{"formula": "GdAgSi", "sg": "P-62m, #189", "xc": "SevenNet-0 (machine-learned potential)", "shear modulus (Hill average) [GPa]": 32.34, "Young's modulus (Hill average) [GPa]": 86.19, "elastic constant C11 [GPa]": 119.5, "elastic constant C12 [GPa]": 61.56, "elastic constant C13 [GPa]": 69.24, "elastic constant C33 [GPa]": 136.4}
{"formula": "KMgSbBr4Cl2", "sg": "C2, #5", "xc": "HSE06", "shear modulus (Hill average) [GPa]": 5.55, "Young's modulus (Hill average) [GPa]": 14.70, "energy of mixing from KMgSbCl6 and KMgSbBr6 in the P312 structure [meV/atom]": 0.371, "Poisson's ratio (Hill average)": 0.326, "longitudinal speed of sound in a polycrystal [km/s]": 2.611, "transverse speed of sound in a polycrystal [km/s]": 1.328}
{"formula": "Ga2In2P3As", "sg": "Cmm2, #35", "xc": "PBEsol", "shear modulus (Hill average) [GPa]": 38.48, "Young's modulus (Hill average) [GPa]": 97.80, "Poisson's ratio (Hill average)": 0.271, "Vickers hardness (empirical estimate) [GPa]": 5.810, "longitudinal speed of sound in a polycrystal [km/s]": 5.057, "transverse speed of sound in a polycrystal [km/s]": 2.835}
{"formula": "CdHgZn2Te4", "sg": "P-4m2", "xc": "Stillinger-Weber (force field)", "shear modulus (Hill average) [GPa]": 18.24, "Young's modulus (Hill average) [GPa]": 48.50, "elastic constant C11 [GPa]": 79.05, "elastic constant C12 [GPa]": 29.35, "elastic constant C13 [GPa]": 36.26, "elastic constant C33 [GPa]": 64.92}
{"formula": "YSc4Ir5", "sg": "P4/mmm", "xc": "SevenNet-l3i5 (machine-learned potential)", "shear modulus (Hill average) [GPa]": 32.99, "Young's modulus (Hill average) [GPa]": 92.42, "elastic constant C11 [GPa]": 165.8, "elastic constant C12 [GPa]": 145.8, "elastic constant C13 [GPa]": 147.1, "elastic constant C33 [GPa]": 192.4}
{"formula": "Rb2TeSe2", "sg": "Cmc2_1, #36", "xc": "MACE-MPA-0+D3(BJ) (machine-learned potential)", "shear modulus (Hill average) [GPa]": 8.88, "Young's modulus (Hill average) [GPa]": 22.97, "Poisson's ratio (Hill average)": 0.293, "longitudinal speed of sound in a polycrystal [km/s]": 2.654, "transverse speed of sound in a polycrystal [km/s]": 1.436, "elastic Debye temperature [K]": 145.6}
{"formula": "Y6Mg3ZnGa2", "sg": "Cm, #8", "xc": "SevenNet-l3i5 (machine-learned potential)", "shear modulus (Hill average) [GPa]": 18.06, "Young's modulus (Hill average) [GPa]": 48.59, "highest zone-centre vibration of the computed cell [cm⁻¹]": 209.9, "energy of mixing from Y3Zn2Ga and Y3Mg2Ga in the P-3m1 structure [meV/atom]": -3.578, "Poisson's ratio (Hill average)": 0.345, "longitudinal speed of sound in a polycrystal [km/s]": 4.107}
{"formula": "WC-type ZrSe", "sg": "P-6m2, #187", "xc": "r2SCAN", "shear modulus (Hill average) [GPa]": 78.73, "Young's modulus (Hill average) [GPa]": 195.4, "elastic constant C11 [GPa]": 188.3, "elastic constant C12 [GPa]": 77.31, "elastic constant C13 [GPa]": 91.52, "elastic constant C33 [GPa]": 248.1}
{"formula": "InGaS2", "sg": "P6_3mc, #186", "xc": "PET-OMAD-S+D3(BJ) (machine-learned potential)", "shear modulus (Hill average) [GPa]": 21.83, "Young's modulus (Hill average) [GPa]": 55.68, "elastic constant C11 [GPa]": 95.50, "elastic constant C12 [GPa]": 34.93, "elastic constant C13 [GPa]": 17.62, "elastic constant C33 [GPa]": 57.44}
{"formula": "SnSi2Ge3", "sg": "Cmc21", "xc": "SevenNet-0 (machine-learned potential)", "shear modulus (Hill average) [GPa]": 21.47, "Young's modulus (Hill average) [GPa]": 57.53, "Poisson's ratio (Hill average)": 0.340, "Vickers hardness (empirical estimate) [GPa]": 3.241, "longitudinal speed of sound in a polycrystal [km/s]": 4.446, "transverse speed of sound in a polycrystal [km/s]": 2.188}
{"formula": "YHfIr2", "sg": "P4/mmm, #123", "xc": "PET-OMAD-S (machine-learned potential)", "shear modulus (Hill average) [GPa]": 55.44, "Young's modulus (Hill average) [GPa]": 149.2, "elastic constant C11 [GPa]": 213.8, "elastic constant C12 [GPa]": 123.2, "elastic constant C13 [GPa]": 136.2, "elastic constant C33 [GPa]": 234.7}
{"formula": "SeS3", "sg": "P1, #1", "xc": "rev-vdW-DF2", "shear modulus (Hill average) [GPa]": 8.57, "Young's modulus (Hill average) [GPa]": 21.48, "energy of mixing from Se and S in the C2/c structure [meV/atom]": 16.85, "Poisson's ratio (Hill average)": 0.253}
{"formula": "Pt5Ag6", "sg": "C2/m, #12", "xc": "PET-OMAD-S (machine-learned potential)", "shear modulus (Hill average) [GPa]": 51.71, "Young's modulus (Hill average) [GPa]": 140.7, "Poisson's ratio (Hill average)": 0.361, "longitudinal speed of sound in a polycrystal [km/s]": 3.912, "transverse speed of sound in a polycrystal [km/s]": 1.826, "elastic Debye temperature [K]": 244.0}
{"formula": "In5S7", "sg": "C2/m, #12", "xc": "PET-MAD-S 1.6 (machine-learned potential)", "shear modulus (Hill average) [GPa]": 22.50, "Young's modulus (Hill average) [GPa]": 57.22, "Poisson's ratio (Hill average)": 0.272, "longitudinal speed of sound in a polycrystal [km/s]": 3.870, "transverse speed of sound in a polycrystal [km/s]": 2.167, "elastic Debye temperature [K]": 252.3}
{"formula": "Y4SiSe3", "sg": "I4/mmm, #139", "xc": "MACE-MPA-0 (machine-learned potential)", "shear modulus (Hill average) [GPa]": 45.86, "Young's modulus (Hill average) [GPa]": 113.5, "elastic constant C11 [GPa]": 189.9, "elastic constant C12 [GPa]": 20.88, "elastic constant C13 [GPa]": 20.56, "elastic constant C33 [GPa]": 150.1}
{"formula": "NbV4Fe5", "sg": "P4/mmm", "xc": "PET-OMat-S (machine-learned potential)", "shear modulus (Hill average) [GPa]": 74.82, "Young's modulus (Hill average) [GPa]": 200.2, "elastic constant C11 [GPa]": 300.9, "elastic constant C12 [GPa]": 149.7, "elastic constant C13 [GPa]": 162.7, "elastic constant C33 [GPa]": 305.5}
{"formula": "Fe5PtPd4", "sg": "P4/mmm, #123", "xc": "EAM (force field)", "shear modulus (Hill average) [GPa]": 56.01, "Young's modulus (Hill average) [GPa]": 152.3, "elastic constant C11 [GPa]": 278.1, "elastic constant C12 [GPa]": 110.8, "elastic constant C13 [GPa]": 162.6, "elastic constant C33 [GPa]": 202.5}
{"formula": "Pd8NiPt3", "sg": "P1, #1", "xc": "EAM (force field)", "shear modulus (Hill average) [GPa]": 57.12, "Young's modulus (Hill average) [GPa]": 157.0, "highest zone-centre vibration of the computed cell [cm⁻¹]": 218.2, "Poisson's ratio (Hill average)": 0.374, "longitudinal speed of sound in a polycrystal [km/s]": 4.459, "transverse speed of sound in a polycrystal [km/s]": 1.999}
{"formula": "Al2B5N7", "sg": "C2, #5", "xc": "PET-OMat-S (machine-learned potential)", "shear modulus (Hill average) [GPa]": 223.9, "Young's modulus (Hill average) [GPa]": 535.1, "Poisson's ratio (Hill average)": 0.195, "Vickers hardness (empirical estimate) [GPa]": 33.80}
{"formula": "Sc2In3", "sg": "P4/m, #83", "xc": "SevenNet-0 (machine-learned potential)", "shear modulus (Hill average) [GPa]": 14.28, "Young's modulus (Hill average) [GPa]": 39.95, "elastic constant C11 [GPa]": 76.31, "elastic constant C12 [GPa]": 53.43, "elastic constant C13 [GPa]": 64.76, "elastic constant C33 [GPa]": 86.36}
{"formula": "RuPtNi2Al4", "sg": "P4mm, #99", "xc": "SevenNet-l3i5 (machine-learned potential)", "shear modulus (Hill average) [GPa]": 44.59, "Young's modulus (Hill average) [GPa]": 123.2, "elastic constant C11 [GPa]": 215.9, "elastic constant C12 [GPa]": 158.4, "elastic constant C13 [GPa]": 150.9, "elastic constant C33 [GPa]": 208.4}
{"formula": "Be3ZnTe4", "sg": "P-43m, #215", "xc": "optPBE-vdW", "shear modulus (Hill average) [GPa]": 32.62, "Young's modulus (Hill average) [GPa]": 80.92, "elastic constant C11 [GPa]": 83.36, "elastic constant C12 [GPa]": 36.25, "elastic constant C44 [GPa]": 40.57, "Poisson's ratio (Hill average)": 0.240}
{"formula": "SnGe5Se3Te2S", "sg": "Cm, #8", "xc": "PET-OMat-S (machine-learned potential)", "shear modulus (Hill average) [GPa]": 17.64, "Young's modulus (Hill average) [GPa]": 44.33, "highest zone-centre vibration of the computed cell [cm⁻¹]": 232.6, "energy of mixing from SnGe5Se3Te3 and SnGe5Se3S3 in the Cm structure [meV/atom]": 5.600, "Poisson's ratio (Hill average)": 0.257, "longitudinal speed of sound in a polycrystal [km/s]": 3.170}
{"formula": "Cu2SiSe4", "sg": "I-42m, #121", "xc": "PET-OMat-S (machine-learned potential)", "shear modulus (Hill average) [GPa]": 11.21, "Young's modulus (Hill average) [GPa]": 30.49, "elastic constant C11 [GPa]": 40.78, "elastic constant C12 [GPa]": 30.40, "elastic constant C13 [GPa]": 33.69, "elastic constant C33 [GPa]": 55.71}